A (100) slab of ordered Ga0.4Al0.6P (space group C2, no. 5) (film 17.3 angstroms in thickness) was studied in TASK, where its EA equals 4.12 eV.

Within HSE06, a (11-20) slab of LaPtSbO6 (space group P312, no. 149) (film 7.9 angstroms in thickness) is found to have an EA of 4.58 eV.

Zr4Ti4CuAg3 (space group I4mm, no. 107) was studied in PBEsol, where its average volume per atom equals 18.1 A^3/atom.

A (101) slab of BaCu2P2 (space group I4/mmm, no. 139) (film 11.3 angstroms in thickness) was studied in HSE06, where its electronic density of states near the Fermi level (within about 0.2 eV) equals 0.393 states/eV per atom.

Within MACE-MPA-0 (machine-learned potential), Sc8SnSiGe2S4 (space group C2/m, no. 12) is found to have a bulk modulus of 74 GPa.

Ti3W3Al2 (space group R32) was studied in EAM (force field), where its bulk modulus equals 180 GPa.

A neutral missing As atom (V(As)) (4-fold site) in KMg2Cd2As3 (space group R-3m, no. 166) (32-atom simulation cell) was studied in AM05 (remark: doubtful), where its net spin magnetic moment per cell equals 0.490 Bohr magnetons and its highest spin moment of any atom equals 0.031 Bohr magnetons.

P substituting for N (next to 4 In and 2 Sc) in YSc4In3N8 (space group P2/m) (1 in 16) was studied in HSE06, where its calculated largest eigenvalue gap in the neighborhood of the Fermi level equals 1.636 eV and its calculated energy gap between occupied and unoccupied states equals 1.636 eV.